Computed values

According to DD-r2SCANH with spin-orbit coupling, Y2Zr2O7 [Ama2] has an excess of the smallest direct bandgap over the fundamental bandgap at the DD-r2SCANH level of 0.06 eV.
According to DD-r2SCANH with spin-orbit coupling, K2MoO2F4 [Cm] has an excess of the smallest direct bandgap over the fundamental bandgap at the DD-r2SCANH level of 0.03 eV.
According to DD-r2SCANH with spin-orbit coupling, LiInSeS [R3m] has an excess of the smallest direct bandgap over the fundamental bandgap at the DD-r2SCANH level of 0.46 eV.
At the DD-r2SCANH with spin-orbit coupling level, GaN [P4_2/mnm] shows an excess of the smallest direct bandgap over the fundamental bandgap at the DD-r2SCANH level of 0.00 eV.
At the DD-r2SCANH with spin-orbit coupling level, Ca3Al2Ge3O12 [Ia-3d] shows an excess of the smallest direct bandgap over the fundamental bandgap at the DD-r2SCANH level of 0.00 eV.
At the DD-r2SCANH with spin-orbit coupling level, BiVTeO6 [P-421m] shows an excess of the smallest direct bandgap over the fundamental bandgap at the DD-r2SCANH level of 0.00 eV.
At the DD-r2SCANH with spin-orbit coupling level, NaLaAlSbO6 [R3] shows an excess of the smallest direct bandgap over the fundamental bandgap at the DD-r2SCANH level of 0.11 eV.
At the DD-r2SCANH level, CoAl(BO3)2 [R32] shows an excess of the smallest direct bandgap over the fundamental bandgap at the DD-r2SCANH level of 0.02 eV.
At the DD-r2SCANH with spin-orbit coupling level, ordered Ge0.5Si0.5C [Pmc2_1] shows an excess of the smallest direct bandgap over the fundamental bandgap at the DD-r2SCANH level of 0.49 eV.
According to DD-r2SCANH with spin-orbit coupling, BaAgP [P63/mmc] has an excess of the smallest direct bandgap over the fundamental bandgap at the DD-r2SCANH level of 0.47 eV.
According to DD-r2SCANH, BeB2O4 [I-42d] has an excess of the smallest direct bandgap over the fundamental bandgap at the DD-r2SCANH level of 0.25 eV.
At the DD-r2SCANH with spin-orbit coupling level, TlCuSe4 [P2_12_12_1] shows an excess of the smallest direct bandgap over the fundamental bandgap at the DD-r2SCANH level of 0.00 eV.
According to DD-r2SCANH with spin-orbit coupling, BeAl3As3Te [R3m] has an excess of the smallest direct bandgap over the fundamental bandgap at the DD-r2SCANH level of 0.60 eV.
At the DD-r2SCANH with spin-orbit coupling level, Cs3Al3OSe4S [P-1] shows an excess of the smallest direct bandgap over the fundamental bandgap at the DD-r2SCANH level of 0.00 eV.
According to DD-r2SCANH with spin-orbit coupling, Cu2Hg3Ga2S2Cl6 [P-1] has an excess of the smallest direct bandgap over the fundamental bandgap at the DD-r2SCANH level of 0.00 eV.
At the DD-r2SCANH with spin-orbit coupling level, CsGa3Se5 [P2_1/c] shows an excess of the smallest direct bandgap over the fundamental bandgap at the DD-r2SCANH level of 0.01 eV.